Simulation summary

crystal, symmetry, theory, volume [Å³/atom]
C₇Ge₅, "Cm, no. 8", DFT-PBEsol, 12
CdS₄Zn₃, "P3m1, no. 156", Stillinger-Weber (force field), 21